First-principles data

We ran r2SCAN+rVV10 on monoclinic InGa5Se4S2 (Cm, No. 8) and found that its magnetic moment per atom is 0.0 μB/atom.

When rhombohedral Al12C3N8 (R3m, No. 160) is calculated with r2SCAN meta-GGA, the bulk modulus B0 is 194 GPa.

We ran r2SCAN meta-GGA on hexagonal BaMg20B32 (P6/mmm, No. 191) and found that its density ρ is 2.59 g cm⁻³, its formation energy with respect to competing phases is 68 meV atom⁻¹, its cohesion energy is 4.55 eV/atom and its electronic DOS g(EF) is 0.20 per eV per atom.

We ran r2SCAN meta-GGA on orthorhombic Co2NiSn6 (Immm, No. 71) and found that its calculated E_gap is 0.0 eV.

We ran r2SCAN meta-GGA on ZrHgCd (Pnma) and found that its heat of formation is -0.2 eV/atom.

When orthorhombic SmBr3 (Cmcm, No. 63) is calculated with r2SCAN+rVV10, the elastic shear modulus is 15 GPa and the Young's modulus is 38 GPa.

We ran r2SCAN meta-GGA on a neutral O vacancy in orthorhombic TiSn7O16 (Immm, No. 71) (under oxygen-rich conditions) and found that its E_form is 4.4 eV.

When Ac2Pd2Pb (P4/mbm) is calculated with r2SCAN meta-GGA, the density ρ is 10.50 g cm⁻³, the formation energy with respect to competing phases is -36 meV atom⁻¹, the cohesion energy is 4.48 eV/atom and the electronic DOS g(EF) is 0.52 per eV per atom.